Compound & Symmetry & System & Functional & Mean NN distance [Å] & Separation of the outermost nuclei along the surface normal [Å] & Lattice parameter along the a axis [Å] & Lattice parameter b [Å] \\
\hline
MoReS4 & #9 & two-dimensional (2D) nanosheet, 1-layer & r2SCAN+D3(BJ) & 2.377 & 3.235 & 5.452 & 6.380 \\